Simulation summary

When a Zn atom (bonded to 4 O; 3.80 Å from the defect) at interstitial H (charge +1; as a hydroxyl; nearest metals Ga at 2.4 Å, In at 2.6 Å, In at 2.8 Å, Zn at 2.9 Å and Ga at 3.1 Å) in a-InGaZnO4 model prepared by cooling at 270 K/ps is calculated with r2SCAN (remark: such values missed their lab check; a learned potential made the glass), the ⁶⁷Zn NMR quadrupolar coupling parameter C_Q is 25.1 MHz and the electric field gradient asymmetry parameter is 0.63.